First-principles data

Formula	Space group	System	Method	Remark	Result
amorphous InGaO_x (In/Ga = 1/1)	-	O vacancy (charge +1; the missing O was bonded to 2 In and 1 Ga; nearest metals Ga at 1.7 Å, In at 1.9 Å, In at 2.7 Å, Ga at 3.1 Å and Ga at 3.2 Å)	DFT (r2SCAN)	not checked against measurements; a learned potential made the glass; this form is never the stable one in HSE06	standard deviation of the whole ESR pattern from In, Ga and H hyperfine splittings 145.0 mT; standard deviation of the whole ESR pattern from In, Ga and H hyperfine splittings (without the nucleus that adds most) 54.4 mT; participation ratio of the spin (as a share of a cell of about 180 atoms) 0.043
gaseous SiClBr2I	-	name: dibromochloroiodosilane	PBE0-D3(BJ)//ωB97X-D3(BJ)	-	vertical ionization energy 9.75 eV; adiabatic ionization energy 9.58 eV
reaction of adsorbed Ta(CH3)Cl4 with adsorbed H to form adsorbed TaCl4 and adsorbed CH4 on the Al-terminated (110) facet of Al3Ta	-	-	RPBE//rev-vdW-DF2	this method puts whole depositions too far uphill; the program warned about an electronic state	reaction energy (each species adsorbed separately) -1.55 eV
antipolar orthorhombic Pbca ZrO2 with a manganese cation fraction of 9.38% and a compensating oxygen-vacancy concentration of 4.69% of O sites	-	stress-free, one quasi-random Zr29Mn3O61 cell	DFT (PBEsol)	not checked against measurements; a more distorted form of the stress-free polar phase is lower	energy relative to the polar Pca21 phase -10.3 meV per formula unit
V_O near the interface of orthorhombic Hf0.5Zr0.5O2 with its (100) face on amorphous SiO2	-	4.5 Å into the orthorhombic Hf0.5Zr0.5O2 from interface 1, at a site bonded to 2 Hf + 1 Zr	hybrid DFT (HSE06)	one site in one model; this method missed its lab check; includes rebonding	vertical level above valence band of orthorhombic Hf0.5Zr0.5O2 (charge +2 to +1) 5.22 eV; relaxation energy after the vertical transition (charge +2 to +1) 1.23 eV; vertical level above valence band of orthorhombic Hf0.5Zr0.5O2 (charge +1 to +2) 2.59 eV; relaxation energy after the vertical transition (charge +1 to +2) 1.40 eV; mass-weighted displacement ΔQ between the charge states (+2/+1) 9.7 amu^½ Å
Si0.5Ge0.5(100)-(2×1), with one H on each dimer atom	-	etch step (*GeH)(*Si)2Si(OH) + H2O(g) → (*Si)2Si(OH)2 + *GeH2 (H2O breaking the Si-Ge dimer bond), at the Si that starts bonded to O at 1.66, Si at 2.35, Si at 2.36 and Ge at 2.47 Å, whose 2.47 Å bond breaks, 1.22 nm² cell	HSE06-D3(BJ)//r²SCAN+rVV10 with a ωB97M-V cluster correction	not checked against measurements; one random arrangement of the alloy	adsorption energy before reaction (negative if bound) -0.40 eV; reaction energy (from the separated reactants to the product) -1.06 eV
gas-phase abstraction Ru(PhEt)(chd) + CH3 → Ru(cyclo[C(CH2CH2)CHCHCHCHCH])(chd) + CH4	-	PhEt: ethylbenzene, chd: 1,3-cyclohexadiene	transition-state theory with Eckart tunneling on PW6B95-D3(BJ)//ωB97X-D3(BJ)	not checked against measurements	log10 of the rate constant in cm³ molecule⁻¹ s⁻¹ (100 °C, high-pressure limit) -18.7; log10 of the rate constant in cm³ molecule⁻¹ s⁻¹ (200 °C, high-pressure limit) -17.8; log10 of the rate constant in cm³ molecule⁻¹ s⁻¹ (300 °C, high-pressure limit) -17.0; log10 of the rate constant in cm³ molecule⁻¹ s⁻¹ (400 °C, high-pressure limit) -16.5
amorphous In-Ga-Zn oxide (In:Ga:Zn = 2:2:1)	-	Ga atom (neighbours O at 1.80, 1.83, 1.87 and 1.93 Å; nearest metal Ga at 3.05 Å; 2.4 Å from the defect) at interstitial H (charge +1; as a hydroxyl; nearest metals Ga at 2.4 Å, Zn at 2.6 Å, In at 2.7 Å, Ga at 2.8 Å and In at 2.9 Å)	DFT (r2SCAN)	not checked against measurements; a learned potential made the glass; without the cell's charged background, about 0.2 eV higher per unit of positive charge; with the core hole its sign may differ	initial-state Ga 1s binding-energy shift (relative to its element's mean in the defect-free film) 0.27 eV; initial-state Ga 1s binding-energy shift (relative to the same atom without the defect) 0.48 eV
clean (0001) facet of Ru	-	reaction HfCl4 → HfCl3* + Cl* at a full inhibitor layer of trichloro(propyl)silane (bound by Si(nPr)Cl3 → SiC3H7Cl* + 2 Cl*; 1.3 per nm²), 1.57 nm² cell, gas at 10 Pa	transition-state theory on r²SCAN+rVV10	not checked against measurements; a higher saddle may lie on the way; the inhibitors move aside, over an unknown barrier; the product can fall back, so it assumes a further step that takes 1 s; with estimated vibrations	log10 of the net rate per site in s⁻¹, ignoring competing reactions (150 °C) 4.1; log10 of the net rate per site in s⁻¹, ignoring competing reactions (250 °C) 3.9; log10 of the net rate per site in s⁻¹, ignoring competing reactions (350 °C) 3.6
Si vacancy with added 3 H near the interface of SiO2 on the polar faces of 4H-SiC	-	3.2 Å into the 4H-SiC from interface 1, the Si face, (0001), of 4H-SiC against SiO2	hybrid DFT (HSE06)	one site in one model; one charge is only metastable; this method missed its lab check	transition level above valence band of 4H-SiC (+1/0) -0.35 eV
InGaZnO4 in the amorphous state	-	Zn atom (bonded to 4 O; 3.85 Å from the defect) at an O vacancy holding one H (charge -1; as H on metal; the missing O was bonded to 3 In and 1 Zn; nearest metals In at 2.1 Å, Zn at 2.3 Å, In at 2.5 Å, In at 2.8 Å and Ga at 3.0 Å)	HSE06 on r²SCAN geometries	such values missed their lab check; a learned potential made the glass; it may ionize in a larger cell; metals trap two of the electrons, and in HSE06 such forms are almost never as stable as charge +1; includes a lasting rearrangement of the glass	quadrupole coupling C_Q of ⁶⁷Zn -26.5 MHz
amorphous mixed oxide of indium, gallium and zinc in the atomic proportions 1:3:2	-	In atom (with a share of the trapped electrons; neighbours O at 2.07, 2.17 and 2.24 Å; nearest metal In at 2.91 Å; 1.82 Å from the defect) at an O vacancy (charge 0; the missing O was bonded to 2 In, 1 Ga and 1 Zn; nearest metals In at 1.8 Å, In at 1.9 Å, Ga at 2.2 Å, Zn at 2.5 Å and Ga at 3.6 Å)	r²SCAN ΔSCF	not checked against measurements; a learned potential made the glass	core-level In 3d binding-energy shift (relative to its element's mean in the defect-free film) -0.42 eV
Mo	Im-3m	Te on Mo's site	LAK + defect scattering theory	-	residual resistivity in the dilute limit 7.47 μΩ cm per at.%
wurtzite ZnO with Ca on 4.17% of the cation sites	-	stress-free, one quasi-random Zn46Ca2O48 cell, single domain	DFT (PBEsol)	the same calculation in r2SCAN+rVV10 missed its lab check	piezoelectric constant d33 13.5 pm/V; piezoelectric constant d31 -6.6 pm/V; piezoelectric constant d15 -13.8 pm/V; piezoelectric constant d33,f of a clamped film (along c) 6.40 pm/V
clean (110) facet of W	-	inhibitor layer of CF3C2H4SH (bound by CF3C2H4SH → C3H4SF3* + ½ H2), 1.48 nm² cell	RPBE//r²SCAN+rVV10	r2SCAN+rVV10 missed its lab check on layers' densities and losses; its electronic state is in doubt	saturation coverage (until sites run out or further molecules gain over 2.0 eV less than the first) 4.7 molecules per nm²
Cl–H bond scission in adsorbed HCl on Rh(111) with a Cl precoverage of 7.0 × 10^14 cm⁻²	-	1.01 nm² cell	harmonic transition-state theory on rev-vdW-DF2	this method missed its lab check on clean surfaces' barriers	log10 of the forward rate constant in s⁻¹ (200 °C) 8.6; log10 of the forward rate constant in s⁻¹ (300 °C) 9.2; log10 of the forward rate constant in s⁻¹ (400 °C) 9.6; log10 of the backward rate constant in s⁻¹ (300 °C, per site at unit coverages) 7.9
Sb on the Si sublattice at the Σ5 (210)[001] symmetric tilt GB of NiSi2 with the fluorite structure	-	one solute atom per 1.30 nm²	DFT (r2SCAN)	not checked against measurements; the cut leaves faces that lie above the crystal's plain ones	Rice-Wang change in the work of separation per solute atom (negative if embrittling) (solute left where the cleavage finds it) -1.07 eV; change in the work of separation per area (solute left where the cleavage finds it) -0.13 J/m²; free-surface segregation energy from a substitutional site in bulk NiSi2 (negative if bound) (solute left where the cleavage finds it) -2.56 eV
gas-phase dissociative electron attachment e⁻ + V(OMe) → V⁻ + OCH3	-	-	r²SCAN-D4//ωB97X-D3(BJ)	not checked against measurements	thermochemical threshold energy at 0 K 3.46 eV
solid Gd(iPr-guan)3	-	molecular crystal, space group P-1, 2 formula units per primitive cell	rev-vdW-DF2	this method missed its lab check on differences between like compounds; this functional's sublimation energies depend on the pseudopotentials	static sublimation energy (no vibrations) 151.1 kJ/mol; sublimation enthalpy at 298 K 147.7 kJ/mol; energy to separate the crystal into unrelaxed molecules 160.9 kJ/mol; energy change of a free molecule on relaxing from its shape in the crystal -9.8 kJ/mol
metathesis reaction ScCl3 + Si2H6 → ScHCl2 + SiH3SiH2Cl in the gas phase	-	-	collision-limit rate theory on r²SCAN-D4//ωB97X-D3(BJ)	not checked against measurements; no saddle was found, and the real rate may be far lower	log10 of an upper bound on the rate constant in cm³ molecule⁻¹ s⁻¹ (100 °C, high-pressure limit) -28.2; log10 of an upper bound on the rate constant in cm³ molecule⁻¹ s⁻¹ (200 °C, high-pressure limit) -23.8; log10 of an upper bound on the rate constant in cm³ molecule⁻¹ s⁻¹ (300 °C, high-pressure limit) -21.0; log10 of an upper bound on the rate constant in cm³ molecule⁻¹ s⁻¹ (400 °C, high-pressure limit) -19.0
gaseous SnHEt3	-	name: triethylhydridotin	B2GP-PLYP-D3(BJ)//ωB97X-D3(BJ)	not checked against measurements	vertical ionization energy 8.99 eV; adiabatic ionization energy 8.15 eV
amorphous InGaO_x (In/Ga = 1/5)	-	Ga atom (bonded to 5 O at 1.85 to 2.06 Å), defect-free, quenched sample 2	DFT (r2SCAN)	such values missed their lab check; a learned potential made the glass	quadrupole coupling C_Q of ⁷¹Ga -20.1 MHz; field-gradient asymmetry η 0.43
Si–N bond-breaking reaction between H2SO4 and Si(NH2)2(OH)-NHSiH3 (silicon nitride in the cluster approximation) under aqueous conditions	-	3 further explicit waters, etchant at 1 mol/L, its parts already together, associative path	ωB97M-V/SMD//B3LYP-D4	this method missed its lab check; the change with temperature is unreliable; probably overstates the barrier, as another protonated group would leave first; ωB97M-V's Si-N barriers are far below those from measured etch rates	Gibbs energy barrier at 80 °C (largest rise from the reactants or any minimum reached first) 39.2 kJ/mol; log10 of the Eyring rate per bond in s⁻¹ (80 °C, 1 mol/L of preassociated etchant) 7.1; Gibbs energy barrier at 160 °C (largest rise from the reactants or any minimum reached first) 40.5 kJ/mol; log10 of the Eyring rate per bond in s⁻¹ (160 °C, 1 mol/L of preassociated etchant) 8.1
dissociation of NbI3 into NbI2 and I in the gas phase	-	-	ωB97M-V//ωB97X-D3(BJ)	not checked against measurements	bond dissociation energy at 0 K 2.83 eV
Si2N2O	Cmc21	Al on Si's site, charge +1, spin 1, about C1 symmetry, nucleus: Al with 1 O at 1.67 Å and 3 N at 1.79 to 1.90 Å, part of the defect, 1.88 Å from the atom with the most spin	PBEsol on HSE06 geometries	the sign means little, as η is near 1	quadrupole coupling eQVzz/h of ²⁷Al -9.62 MHz
cuprostibite (Cu2Sb)	-	-	r²SCAN + Boltzmann transport	this method missed its lab check	phonon-limited resistivity at 373 K (along a) 11.1 μΩ cm; phonon-limited resistivity at 373 K (along c) 14.1 μΩ cm; phonon-limited resistivity at 373 K (averaged over directions) 12.0 μΩ cm
amorphous SiO2 with 4.1 OH/nm²	-	reaction [C5H13O2Si]* + Ru(dmbd)(CO)3 → [C5H13O2Si]Ru(dmbd)(CO)2* + CO (Ru(dmbd)(CO)3 = tricarbonyl(2,3-dimethylbutadiene)ruthenium) at a full inhibitor layer of trimethoxy(propyl)silane (bound by Si(nPr)(OMe)3 + H* → SiC5H13O2* + CH4O; 2.8 per nm²), 1.45 nm² cell	HSE06-D3(BJ)//r²SCAN+rVV10	not checked against measurements; one patch of a glass that a learned potential made; the slab has a lower form	transition-state energy (relative to the separated reactants) 1.46 eV; activation barrier (from the adsorbed state) 2.07 eV; reaction energy (from the separated reactants to the adsorbed products) 1.36 eV; reaction energy (from the separated reactants to the separated products) 1.47 eV
amorphous mixed oxide of indium, gallium and zinc in the atomic proportions 5:1:6	-	In atom (bonded to 5 O; 2.49 Å from the defect) at interstitial H (charge -1; as H on metal; nearest metals In at 1.9 Å, Zn at 1.9 Å, Zn at 2.4 Å, In at 2.5 Å and Ga at 3.2 Å)	LAK on r²SCAN geometries	such values missed their lab check, which had only other elements; a learned potential made the glass; usually not the lowest form at this charge	quadrupole coupling C_Q of ¹¹⁵In 119 MHz
a (001) superlattice of perovskite SrTiO3 and CaZrO3	-	1 and 1 cation planes in turn, stress-free, space group Pc, pseudocubic axes a ≤ b	PBEsol on r²SCAN+rVV10 geometries	not checked against measurements	mean Born effective charge of O along a -2.81 e; mean Born effective charge of O along b -2.81 e; mean Born effective charge of O along c -2.86 e
Al(CH3CH(CH2)CH3)Cl* → Al(CH3CH(CH2)CH3)* + Cl* on the Al-terminated γ-TiAl(110) surface	-	-	RPBE//rev-vdW-DF2	this method puts whole depositions too far uphill	reaction energy (each species adsorbed separately) 0.09 eV
gas-phase reaction HfMe → Hf + Me	-	-	a collision-limit estimate on ωB97M-V//PBE0-D3(BJ)	not checked against measurements; spin-orbit coupling is treated only roughly	log10 of an upper bound on the high-pressure rate constant in s⁻¹ (200 °C) -13.6; log10 of an upper bound on the high-pressure rate constant in s⁻¹ (300 °C) -8.5; log10 of an upper bound on the high-pressure rate constant in s⁻¹ (400 °C) -4.9
W-doped polar orthorhombic (Pca2_1) Hf0.5Zr0.5O2 with W on 6.25% of the cation sites and compensating vacancies on 3.12% of the cation sites	-	stress-free, one quasi-random Zr15Hf14W2O64 cell	r²SCAN+rVV10	not checked against measurements	lattice constant a 5.254 Å; lattice constant b 5.018 Å; lattice constant c 5.051 Å